Crystal  Symmetry  System  Theory  Remark  Result
AlIr  Pm-3m, No. 221  stoichiometric compound  PBEsol + transition-state theory with r2SCAN vibrations  the same calculation in r2SCAN missed its lab check on diffusion in compounds; pairs of vacancies form at almost no cost in this crystal; a lower path may exist  activation energy for net-transport (non-tracer) diffusion of whole formula units at 300 °C 3.34 eV; log10 of the mass-transport (not tracer) diffusion coefficient of whole formula units in cm²/s at 100 °C -47.7; log10 of the mass-transport (not tracer) diffusion coefficient of whole formula units in cm²/s at 300 °C -32.0; log10 of the mass-transport (not tracer) diffusion coefficient of whole formula units in cm²/s at 400 °C -27.6; D0 for net transport of whole formula units (not tracer) 0.002 cm²/s
hydroxylated (001) surface of anatase TiO₂ with 4.7 terminal OH groups per nm²  -  N atom (bonded to H and 2 C) of intact adsorbed imidazole, surface concentration Γ = 0.78 nm⁻²  PBEsol ΔSCF on r2SCAN+rVV10 geometries  the real surface's full reconstruction is left out  BE(N 1s) relative to E_vac of the surface prior to adsorption (single-line experimental calibration) 407.08 eV
B diffusion along the Σ9 (221)[1-10] symmetric tilt grain boundary in fcc Ir  -  -  DFT (PBEsol)  the same calculation in r2SCAN missed its lab check  segregation energy from the energetically most favorable site in bulk iridium (negative if exothermic) -1.90 eV
rutile germanium dioxide  -  technetium replacing germanium, charge +2, spin 1/2, about D2h symmetry, nucleus: Tc with 6 O at 1.88 Å, part of the defect and with the most spin  PBEsol on HSE06 geometries  -  net spin within the atom's Voronoi cell 0.729 electrons
amorphous In-Ga oxide (In:Ga = 1:5)  -  H atom (of a hydroxyl; nearest O at 1.027 and 1.52 Å; its O has Ga at 1.84 Å (which has 4 O), Ga at 1.89 Å (5 O)) at interstitial H (charge +1; as a hydroxyl; nearest metals Ga at 2.3 Å, Ga at 2.5 Å, In at 2.8 Å, Ga at 2.8 Å and In at 3.3 Å)  LAK on r2SCAN geometries  such values missed their lab check, which had only other elements; a learned potential made the glass; includes a lasting rearrangement of the glass  C_Q(²H) 0.136 MHz; quadrupole asymmetry parameter η 0.21
Pt2Si  I4/mmm  free-standing 0.45 nm diameter [001] nanowire, 6 atoms per repeat, as Pt4Si2, 300 K, current along the wire  PBEsol on rescaled r2SCAN geometries  not checked against measurements; partly reconstructed from the ideal cut  ballistic Landauer conductance at μ − EF = -0.2 eV 0.999 G₀; ballistic Landauer conductance at μ − EF = -0.1 eV 0.933 G₀; ballistic Landauer conductance at μ − EF = +0.1 eV 2.75 G₀; ballistic Landauer conductance at μ − EF = +0.2 eV 3.98 G₀
bare InP(110)  -  surface In atom (bonded to 3 P, and to N of the adsorbate; 0.4 Å below the adsorbate-free surface's top heavy atom) beside the adsorbed product of the step Ti(NMe2)4 → Ti(NMe2)3* + NMe2*, coverage 0.68 per nm²  r2SCAN on r2SCAN+rVV10 geometries  the product may have lower forms  net Bader charge of the indium atom in the ground state 0.98 e; Bader charge on core-ionised In, counting the hole's positive charge 1.13 e
a-In–Ga–Zn–O with cation ratio In:Ga:Zn = 3:2:1  -  In atom (bonded to 6 O; to 5 O without the defect; 2.69 Å from the defect) at interstitial H (charge +1; as a hydroxyl; nearest metals Ga at 2.4 Å, Zn at 2.7 Å, In at 2.7 Å, Ga at 2.8 Å and In at 3.2 Å)  DFT (r2SCAN)  such values missed their lab check, which had only other elements; a learned potential made the glass  ¹¹⁵In quadrupolar coupling constant C_Q 285 MHz; quadrupole asymmetry parameter η 0.80
amorphous GaZnO_x (Ga/Zn = 1/5)  -  O atom (bonded to 4 Zn; 3.21 Å from the defect) at an O vacancy holding two H (charge +2; as one H on metal and a hydroxyl; the missing O was bonded to 1 Ga and 3 Zn; nearest metals Ga at 1.8 Å, Zn at 1.9 Å, Zn at 2.5 Å, Ga at 3.2 Å and Zn at 3.2 Å)  DFT (r2SCAN)  not checked against measurements; a learned potential made the glass; without the cell's charged background, about 0.2 eV higher per unit of positive charge; with the core hole its sign may differ  O 1s binding energy shift without final-state effects, relative to the O average in the defect-free film 0.02 eV; initial-state chemical shift of the O 1s XPS binding energy from the same atom's defect-free value 0.18 eV
diamond cubic Si  Fd-3m  B on Si's site next to Se on Si's site, charge 0, spin 1/2, about Cs symmetry  r2SCAN on HSE06 geometries  probably depends on the cell's size  total net spin on boron atoms 0.09 electrons; total net spin on selenium atoms 0.01 electrons; total net spin on silicon atoms 0.89 electrons
OH-terminated α-cristobalite SiO₂(101), 4.9 single SiOH/nm²  -  reaction O-Y(C5H5)2* + O3 → O-Y(C5H5)(C5H5O3)* (oxidant's insertion; following O-H* + YCp3 → O-Y(C5H5)2* + CpH; the grafted Y is bonded to one O and one OH of the surface), 1.63 nm² supercell  rev-vdW-DF2//r2SCAN+rVV10  not checked against measurements  ΔE_ads before reaction (negative if bound) -0.61 eV; reaction energy from separated reactants to product -0.96 eV
pristine Co(0001)  -  W atom (in Cl3OW; bonded to O and 3 Cl, and to 3 Co of the surface) of reacted WOCl4 (split into Cl3OW (on Co) and Cl (on Co)), surface concentration Γ = 1.19 nm⁻²  PBEsol ΔSCF on r2SCAN+rVV10 geometries  its lab check passed, but had no case like this; its calibration, in a metal, may not carry over; other products may be lower; less sure for a transition metal in a compound  binding energy of the W 4f7/2 photoemission line (zero at the Fermi level, calibrated using one measured line) 32.58 eV